RbNaPtC2 [No. 156] by GW (G₀W₀@r²SCAN) => computed energy gap 1.28 eV
CoRh7 [Fm-3m] by DFT (LDA) (remark: not the ground state) => computed energy gap 0.00 eV
SrVF6 [No. 166], +2% equibiaxial strain in (11-20) by LDA+U => computed energy gap 1.53 eV
β-Si3N4 [P63/m], at 6 GPa by DD-RSH-CAM => computed energy gap 7.09 eV; vs lab value: Si3N4 (amorphous) at ambient pressure: band gap 5.0 eV (stoichiometric)
Sn3S5Se [No. 146] by r²SCANh => computed energy gap 2.14 eV
Al3VO4Cl4 [No. 42], lattice fixed to that of Sc3VO4Cl4 by r²SCAN0 => computed energy gap 4.60 eV
BaAg2AlSn [No. 44] by HSEsol => computed energy gap 0.00 eV
Fe8SbAs2P [Imm2] by WC => computed energy gap 0.00 eV